Simulation summary

1. InAl3Sb2As2 (space group R3m), -2.25% biaxial strain in the (0001) plane: PBEsol volume 26.3 Å³/atom